Simulation summary

Compound; Case; Method; Remark; Result
thermal ALD of TiSi2 on Si-terminated C49-TiSi2(021) (axes a < c < b) from Ti(N(CH3)2)4, then SiH4; doses: 10 Pa for 2 s then 100 Pa for 10 s, with 5 s purges; a mean-field microkinetic model on rev-vdW-DF2 (worse than guessing on published processes); "this model missed its lab check; the model has no sink for the precursor's carbon, so any that stays limits growth; no growth of TiSi2, with solid SiC favoured; that may be false, as this functional puts deposition too far uphill"; "net growth per cycle (GPC) of Si at 300 °C 0.00 atoms/nm²; net growth per cycle (GPC) of Ti at 300 °C 0.00 atoms/nm²; net growth per cycle (GPC) of Si at 400 °C 0.00 atoms/nm²; net growth per cycle (GPC) of Ti at 400 °C 0.00 atoms/nm²"
thermal ALD of WSi2 on Si-terminated tetragonal WSi2(112) from WBr5, then SiHCl3, then H2; doses: 10 Pa for 2 s then 100 Pa for 10 s then 100 Pa for 10 s, with 5 s purges; a mean-field microkinetic model on RPBE//rev-vdW-DF2 (worse than guessing on published processes); "this model missed its lab check; growth from the precursor alone may be false; some by-products' volatility is assumed; saturation is unsure, as dense layers rebuild the surface; no growth of WSi2; that may be false, as this functional puts deposition too far uphill; not yet steady"; "net growth per cycle (GPC) of Si at 100 °C -0.10 atoms/nm²; net growth per cycle (GPC) of W at 100 °C 0.00 atoms/nm²"